Q: What does DFT (PBEsol) give for CaSrGe2O6 (Pmma, No. 51) (2 + 2 superlattice)?
A: The bulk modulus is 186 GPa.

Task: estimate the TPSS result for Ta3Nb3Pt2 (R32) (1 + 1 superlattice) (remark: doubtful: it includes the strain energy of another functional's geometry).
Answer: formation energy -0.40 eV/atom

Task: estimate the evGW0@PBEsol result for Y4C2SeS (R3m, No. 160) (1 + 1 superlattice).
Answer: calculated band gap 0.84 eV

Q: What does PET-MAD-S 1.6 (machine-learned potential) give for Fr2ZnCdAs2 (P-6m2) (2 + 2 superlattice)?
A: The shear modulus (Hill average) is 16.11 GPa, the Young's modulus (Hill average) is 41.07 GPa, the elastic constant C11 is 69.79 GPa, the elastic constant C12 is 26.57 GPa, the elastic constant C13 is 10.87 GPa and the elastic constant C33 is 46.87 GPa.

Task: estimate the PET-MAD-S 1.6 (machine-learned potential) result for Cu3YP2 (P-3m1, No. 164).
Answer: formation energy -0.67 eV/atom

Q: What does PET-OMAD-S (machine-learned potential) give for Ti2CdC (R-3m, No. 166)?
A: The volume is 14.5 Å³/atom.

Task: estimate the r2SCAN meta-GGA result for GaPdNiBa (P2/m, No. 10) (1 + 1 superlattice).
Answer: volume 22.4 Å³/atom

Experiment gives NiTi2 (cubic, Fd-3m) a formation enthalpy of -80.8 kJ/mol (298 K).
Task: estimate the HSE06 hybrid DFT result for NiTi2 (I4/mmm, No. 139).
Answer: formation energy -0.27 eV/atom

In the lab, NbB2 (P6/mmm) shows a formation enthalpy of -59 kcal/mol (298 K).
Task: estimate the RPA@r2SCAN result for AlB2-type niobium diboride.
Answer: formation energy -0.74 eV/atom

Q: What does WC give for alpha-tungsten carbide?
A: The density of states within about 0.4 eV of the Fermi level is 0.163 states/eV per atom.

Q: What does r2SCAN meta-GGA give for CoPt2 (I4/mmm, No. 139)?
A: The magnetic moment is 0.93 μB/atom.

Q: What does DFT (PBEsol) give for InGa3P2As2 (P-4m2)?
A: The formation energy is -0.30 eV/atom.